Computed values

[r2SCAN] SrGa2O4 in P21/c: B_0 = 83 GPa
[r²SCAN+rVV10 with HSE06 band edges] tetragonal Ga2AsP(100) [zincblende (110)] on cubic ZnS(110): E_v(Ga2AsP) - E_v(ZnS) = 1.46 eV, E_c(Ga2AsP) - E_c(ZnS) = -0.182 eV
[r²SCAN+rVV10 with HSE06 band edges] cubic Mg2Si(110) on orthorhombic Rb2PtS2(011): E_v(Mg2Si) - E_v(Rb2PtS2) = 1.79 eV, E_c(Mg2Si) - E_c(Rb2PtS2) = -0.0792 eV
[r²SCAN+rVV10 with HSE06 band edges] orthorhombic Sr3P4(010) on rhombohedral Ba3W2O9(11-23): E_v(Sr3P4) - E_v(Ba3W2O9) = 4.02 eV, E_c(Sr3P4) - E_c(Ba3W2O9) = 0.599 eV
[r²SCAN+rVV10] body-centered cubic Li(100) deposited on cubic Mo3Ge(100): separation work = 2.29 J/m², minimum interfacial distance = 2.52 Å, ΔΦ (Li relative to Mo3Ge) = -1.03 eV
[r²SCAN+rVV10] cubic AlP(100) deposited on orthorhombic LaInO3(100): separation work = 1.57 J/m², minimum interfacial distance = 1.75 Å, interfacial dipole energy = 1.55 eV
[r²SCAN+rVV10] Cmcm Gd3NbO7(100) on I-42d CuAlS2(110), fit 2: separation work = 1.66 J/m², minimum interfacial distance = 1.72 Å, interfacial dipole energy = -3.17 eV
[r²SCAN+rVV10] tetragonal Y2BiO2(103) deposited on fcc Cu(111), fit 3: separation work = 1.51 J/m², minimum interfacial distance = 2.06 Å, ΔΦ (Y2BiO2 relative to Cu) = -1.45 eV
[r²SCAN+rVV10 with HSE06 band edges] hexagonal Tb(10-11)/SiO2(001) (I-42d), fit 2 (remark: this method failed a lab check: a barrier's change between two metals on one substrate; 4f levels left out): electron Schottky barrier = 1.88 eV, hole Schottky barrier = 5.95 eV
[r²SCAN+rVV10] Pca21 Bi2MoO6(100) on F-43m BeTe(110): separation work = 1.12 J/m², minimum interfacial distance = 1.52 Å, interfacial dipole energy = -0.819 eV
[r²SCAN+rVV10 with HSE06 band edges] Fm-3m SnTe(110) on I-42d CuGaSe2(110): E_v(SnTe) - E_v(CuGaSe2) = 0.720 eV, E_c(SnTe) - E_c(CuGaSe2) = -0.390 eV
[r²SCAN+rVV10 with HSE06 band edges] 2D heterostructure InOBr/MoSi2N4: E_c(InOBr) - E_c(MoSi2N4) = -0.755 eV
[r²SCAN+rVV10] P-3m1 HfS2(0001) on P21/m HfSe3(001): separation work = 0.263 J/m², minimum interfacial distance = 3.50 Å, interfacial dipole energy = 0.101 eV
[r²SCAN+rVV10 with HSE06 band edges] ZrN(100)/monolayer Bi2Te3 (remark: this method failed a lab check: a barrier's change between two contacts, against spectra): hole Schottky barrier = 1.71 eV
[r²SCAN+rVV10] trigonal Hf2N2S(01-11) deposited on monoclinic Lu2WO6(001): separation work = 1.99 J/m², minimum interfacial distance = 1.91 Å, interfacial dipole energy = 0.759 eV
[r²SCAN with hybrid band edges] a-Al0.9La0.1O1.5 on a 4H-SiC substrate (remark: a learned potential made the glass; this method failed a lab check: barrier for electrons): electron tunneling barrier = 1.27 eV
[r²SCAN+rVV10] Fm-3m CsF(100) on Fm-3m PbSe(100), fit 2: separation work = 0.275 J/m², minimum interfacial distance = 2.45 Å, interfacial dipole energy = -2.07 eV
[r2SCAN] In3Bi on amorphous SiO2 (remark: a learned potential made the glass): effective work function = 4.05 eV, separated-electrode WF = 4.04 eV, unrelaxed interfacial separation energy per unit area = 0.069 J/m²
[r²SCAN+rVV10] Pd(111)/rock salt-type MgO(001) stack: interface distance d_int = 2.61 Å
[r²SCAN+rVV10] P4/mmm MnGa(001) on Pnma CaSnO3(010): minimum interfacial distance = 2.04 Å
[HSE06 with r²SCAN's spin-orbit shift] 2D heterostructure MoTeSe/GaTe: calculated band gap of GaTe = 2.11 eV, calculated band gap of MoTeSe = 1.59 eV
[r2SCAN] a-SiO2/(Ta,Nd)O_x/a-HfO2 (Ta:Nd = 75:25 in the interlayer) (remark: a learned potential made the glass): ΔVt = -0.137 V, change in thickness on adding the layer = 3.15 Å, (E − E_crystalline oxide) per cation = -0.027 eV
[r²SCAN+rVV10] rock-salt NbN(100) deposited on cubic Ca(100): separation work = 1.27 J/m², minimum interfacial distance = 2.39 Å, ΔΦ (NbN relative to Ca) = 0.411 eV
[r²SCAN+rVV10 with HSE06 band edges] 2D heterostructure PtTeS/WSe2 (remark: unreliable, as it has next to no gap): E_c(PtTeS) - E_c(WSe2) = -1.54 eV